monoclinic ordered AuCuAl1.5In0.5Te4 [C2, monoclinic] by HSE06 (remark: doubtful: it includes the strain energy of another functional's geometry) → ΔE_mix vs. I-4 AuCuIn2Te4 and I-4 AuCuAl2Te4 4.486 meV/atom